amorphous InGaZnO_x (In/Ga/Zn molar ratio 2/3/1), Zn atom (bonded to 3 O; to 4 O without the defect; 1.77 Å from the defect) at an O vacancy with one H 3.0 Å away (charge -1; as H on metal; the missing O was bonded to 2 Ga and 1 Zn; the metals nearest to the vacant site are Zn at 1.8 Å, In at 2.0 Å, In at 2.5 Å, Ga at 3.3 Å and Ga at 3.5 Å) by r2SCAN (remark: such values missed their lab check; a learned potential made the glass; metals trap two of the electrons, and in HSE06 such forms are almost never as stable as charge +1; includes a lasting rearrangement of the glass) -> C_Q (e²qQ/h) of ⁶⁷Zn 24.4 MHz, η$_{Q}$ 0.40
interstitial O near the HfO$_{2}$/Si(001) interface, 0.7 Å into the Si from interface 1, the upper (001) face of Si against HfO2, bonded to 2 Hf + 1 Si at charge 0, bonded to 3 Hf at charge -2 by r2SCAN (remark: one site in one model; one charge is only metastable; includes a wider rearrangement of the stack; the defect moves or rebonds away from this site; not converged with the cell's size; its depth differs with its charge; the same calculation in HSE06 missed its lab check) -> (0/-2) charge transition level above the Si VBM 1.20 eV
lone Zr adatom at a square-microfaceted A step on Rh(111) by RPBE (remark: the same calculation in r2SCAN+rVV10 missed its lab check on barriers) -> terrace migration energy for hopping, upper terrace 0.269 eV, barrier to adatom hopping along the ascending step edge, on the lower terrace side 0.375 eV, activation energy for hopping down over the step edge, starting at the upper edge 0.779 eV, Ehrlich-Schwoebel (ES) barrier, hopping mechanism, as descent saddle minus terrace saddle 0.821 eV, interlayer diffusion barrier by the exchange (push-out) mechanism, from the upper step edge 0.313 eV, E$_{ES}$ (exchange), descent saddle relative to terrace saddle 0.354 eV
InGaZnO$_{4}$ in the R3m structure with 11.1% As occupancy of the Zn positions (dopant density 1.4×10²¹ cm⁻³), crystal with Ga and Zn in separate layers, periodic array of neutral dopants, at the undoped r2SCAN lattice, site symmetry 1, no spin-orbit coupling by TASK on r²SCAN geometries (remark: not checked against measurements; another form is close in energy, and other methods may prefer it) -> cell volume times rms matrix element of the dopant potential between conduction states separated by 0.73 Å⁻¹ and lying 1.51 eV from the band edge 83 eV Å³
the gas-phase dissociative ionization e⁻ + W(PF3)4 → W(PF3)3⁺ + PF3 + 2 e⁻ by ωB97M-V//ωB97X-D3(BJ) (remark: not checked against measurements) -> reaction threshold energy from thermochemistry at 0 K 9.74 eV
reaction HfHCpN* → HfH(Cp)* + N* on Hf/N-terminated HfN(100) by harmonic transition-state theory on optB88-vdW//rev-vdW-DF2 (remark: the same calculation in rev-vdW-DF2 missed its lab check on barriers) -> log10 of the forward rate constant in s⁻¹ at 200 °C -16.7, log10 of the forward rate constant in s⁻¹ at 300 °C -11.5, log10 of the forward rate constant in s⁻¹ at 400 °C -7.9, lg(k$_{rev}$/s⁻¹) at 300 °C, site-normalised, unit coverages 10.0
amorphous GeSe2, one CH4 molecule, at one cell's bottleneck, centred 2.13 Å from the nearest atom of the undisturbed glass, closest contact H to Se 2.56 Å, at the transition state by r²SCAN+rVV10 (remark: a learned potential made the glass) -> harmonic vibrational frequency of the guest's highest mode with the glass atoms frozen 3170 cm⁻¹, guest harm. vib. freq. (2nd highest, glass fixed) 3140 cm⁻¹, rigid-host harmonic frequency ω of guest mode 3 (in descending order of frequency) 3130 cm⁻¹, 4th highest guest harmonic frequency in the frozen-host approximation 3000 cm⁻¹, 5th highest guest harmonic frequency in the frozen-host approximation 1540 cm⁻¹, 6th highest guest harmonic frequency in the frozen-host approximation 1520 cm⁻¹
non-polar orthorhombic Hf$_{0.5}$Zr$_{0.5}$O$_{2}$ (space group Pbcn) co-doped with 6.25 cat.% Sr and 12.5 cat.% Ta, stress-free, one quasi-random Hf13Zr13Ta4Sr2O64 cell by PBEsol (remark: not checked against measurements) -> total energy relative to the ferroelectric orthorhombic phase (Pca21) 41.5 meV per formula unit
m-HfO$_{2}$, niobium-carbon pair ($\mathrm{Nb_{Hf}}$–$\mathrm{C_{O}}$), charge +2, spin 1/2, on the O site with 3 Hf at a mean 2.08 Å, about C1 symmetry, nucleus: O with 1 C at 1.40 Å, 1 Nb at 2.19 Å and 2 Hf at 2.23 to 2.24 Å, 1.4 Å from the atom with the most spin by PBEsol on HSE06 geometries -> ¹⁷O Fermi contact term -4.92 MHz, anisotropic ¹⁷O hyperfine coupling constant b (A∥ = a + 2b) -12.6 MHz, eQV_zz/h at the ¹⁷O nucleus -6.12 MHz, local spin population from Voronoi analysis 0.080 electrons
trigonal Nb$_{2}$N (P$\bar{3}$1m), tin interstitial ($\mathrm{Sn_{i}}$) by optB86b-vdW on r²SCAN geometries (remark: not checked against measurements; a lower, disordered structure isn't counted; it pushes an atom of N off its site) -> Sn defect formation energy (reference: elemental bulk Sn) 8.25 eV
bare Ti(0001), ordered monolayer of the amine C12H27N (R-NH2 → RNH2*, R = dodecyl), 5.39 molecules per nm², 2 per cell by rev-vdW-DF2 (remark: this kind of calculation missed its lab check; r2SCAN+rVV10's magnetism here may be an artefact; such tilts were far too large; without spin, though the layer may be magnetic) -> average cant angle of the tails, measured from the surface normal 25.5 degrees
reaction Ru(PhEt)(chd)* + O* → Ru(chd)* + cyclo[C(CH2CH3)CH(O)CHCHCHCH]* on Ru(10-15) precovered with 5.9 O per nm², 1.69 nm² cell, PhEt: ethylbenzene, chd: 1,3-cyclohexadiene by RPBE//rev-vdW-DF2 (remark: a bond is so stretched that an adsorbate may be little more than its pieces; the layer rearranges into a higher form than its reference, and a lower one may exist; the search may have missed a lower arrangement of the layer; the barrier may be too low, as DFT didn't follow the whole path; only an estimate, as no saddle converged) -> reaction barrier referenced to the separately adsorbed reactants 1.45 eV
cubic MgO (Fm$\bar{3}$m), titanium-nitrogen pair ($\mathrm{Ti_{Mg}}$–$\mathrm{N_{O}}$), charge 0, spin 1/2, about C4v symmetry, nucleus: O with 6 Mg at 2.09 to 2.10 Å, 4.71 Å from the atom with the most spin, mean of 8 alike by r²SCAN on HSE06 geometries (remark: in a test radical the isotropic part was over 25% off the all-electron value) -> ¹⁷O Fermi contact term -0.67 MHz, anisotropic ¹⁷O hyperfine coupling constant b (A∥ = a + 2b) -0.18 MHz
gaseous InMeI, name: iodo(methyl)indium by binary-encounter-Bethe (BEB) theory on G0W0 levels//ωB97X-D3(BJ) (remark: not checked against measurements) -> Maxwellian-averaged ionization rate coefficient at an electron temperature of 2 eV 1e-15 m³/s, Maxwellian-averaged ionization rate coefficient at an electron temperature of 3 eV 6.1e-15 m³/s, Maxwellian-averaged ionization rate coefficient at an electron temperature of 5 eV 3e-14 m³/s, Maxwellian-averaged ionization rate coefficient at an electron temperature of 10 eV 1.2e-13 m³/s
the reaction MoOCl4* → MoOCl3* + Cl* on Si-terminated Mo3Si(110) precovered with 5.2 I per nm², 1.35 nm² cell by harmonic transition-state theory on rev-vdW-DF2 (remark: this method missed its lab check on clean surfaces' barriers; only an estimate, as no saddle converged; may be too fast, as any rise to the separated fragments isn't counted) -> log10 of the forward rate constant in s⁻¹ at 200 °C 6.9, log10 of the forward rate constant in s⁻¹ at 300 °C 7.9, log10 of the forward rate constant in s⁻¹ at 400 °C 8.6
aqueous-phase Si–F bond cleavage by H2O in a Si(SiH$_{3}$)$_{3}$–F cluster representing silicon after halogen etching, 2 further explicit waters, in pure water, associative path by PBE0-D3(BJ)/SMD//B3LYP-D4 (remark: this method missed its lab check) -> complexation free energy at 25 °C (reactant complex minus separated reactants) 22.6 kJ mol⁻¹, relative Gibbs energy of TS1 (Si-O formation, 25 °C, separated reactants taken as zero) 72.9 kJ mol⁻¹, ΔG for forming the first intermediate, an adduct, from the separate reactants at 25 °C 67.3 kJ mol⁻¹, ΔG(IM2) relative to isolated reactants (adduct, T = 25 °C) 74.2 kJ mol⁻¹, ΔG of TS3 vs. separated reactants (Si-F bond breaking, 2 H transfers, 25 °C) 75.7 kJ mol⁻¹, Gibbs free energy of the product complex relative to the separated reactants at 25 °C 22.3 kJ mol⁻¹
solid Hf(C12H28N2Si2)2 (C12H28N2Si2 has SMILES C[Si](C)(C)[N-]C1CCCCC1[N-][Si](C)(C)C), molecular crystal, space group P31, 3 formula units per primitive cell, hypothetical packing copied from the Zr analogue by PBE0-D4//rev-vdW-DF2 (remark: the same calculation in rev-vdW-DF2 missed its lab check on differences between like compounds) -> electronic energy change on sublimation (no vibrational terms) 124.5 kJ mol⁻¹, enthalpy of sublimation at 298 K, estimated as the static sublimation energy minus 2RT 119.5 kJ mol⁻¹, D4 London dispersion contribution to the sublimation energy (no vibrations) 150.4 kJ mol⁻¹
SiO$_{2}$(101) (α-cristobalite, 4.9 single silanols/nm²), band of the bend of CH bonded to two C and Mg (the 4th highest in wavenumber of 4 such; 3 modes per cell) at the reacting site after the step O-SiMe3* + MgCp2 → O-Mg(C5H5)* + Si(C5H5)Me3 (earlier: SiMe3(NMe2) binds at O-H and loses NMe2 as HNMe2), 1.6 nm² cell by r²SCAN+rVV10 (remark: not checked against measurements; the product may have lower forms) -> infrared intensity per cell for polarization perpendicular to the surface 200 km/mol
hexagonal SiC (P6$_{3}$mc), V substituting for Si at the Si core of an intrinsic (vacancy-type) Frank partial, 4H polytype, Burgers vector 1/4[0001], line along ⟨11-20⟩, fault plane (0001), lowest core structure found, one defect per 12.3 Å of line by r2SCAN (remark: this method missed its lab check in Si) -> segregation energy to the dislocation for charge state 0, sign chosen so that positive means attraction 1.25 eV, segregation energy to the dislocation for charge state +1, sign chosen so that positive means attraction 1.15 eV, segregation energy to the dislocation for charge state -1, sign chosen so that positive means attraction 1.40 eV
amorphous InGaZnO_x (In/Ga/Zn molar ratio 4/1/1), O atom (bonded to 3 In and 1 Zn; 3.07 Å from the defect) at interstitial H (charge -1; as H on metal; nearest metals Zn at 1.7 Å, In at 1.9 Å, In at 3.1 Å, Zn at 3.2 Å and In at 3.2 Å) by r2SCAN (remark: not checked against measurements; a learned potential made the glass; usually not the lowest form at this charge; without the cell's charged background, about 0.2 eV higher per unit of positive charge; with the core hole its sign may differ) -> initial-state O 1s binding energy relative to the average for oxygen in the defect-free film 0.31 eV, initial-state O 1s core-level binding energy shift relative to the same atom in the defect-free structure 0.02 eV
gaseous SiH2IOCH(CH3)2 by ωB97X-D3(BJ) -> electric dipole moment 1.87 D
CO$_{2}$/NiAl(100) (Al-terminated) by detailed balance with unit sticking on rev-vdW-DF2 (remark: this method missed its lab check on binding energies) -> log10(k$_{des}$/s⁻¹) at 200 °C -5.8, log10(k$_{des}$/s⁻¹) at 300 °C -1.9, log10(k$_{des}$/s⁻¹) at 400 °C 0.8
N dangling bond (backed by two Ga and one Al) with Se in place of the N near the interface of Al2O3 on Al0.25Ga0.75N(0001), 1.3 Å into the Al0.25Ga0.75N from interface 2, the N face, (000-1), of Al0.25Ga0.75N against Al2O3 by HISS (remark: one site in one model; the same calculation in HSE06 missed its lab check) -> Fermi level position above the Al$_{0.25}$Ga$_{0.75}$N VBM where the stable charge state changes between +1 and 0 0.05 eV
In$_{2}$O$_{3}$ (amorphous), O atom (bonded to 4 In at 2.12 to 2.24 Å), defect-free, quenched sample 7 by HSE06 on r²SCAN geometries (remark: such values missed their lab check; a learned potential made the glass) -> ¹⁷O quadrupole coupling constant (C_Q) -1.73 MHz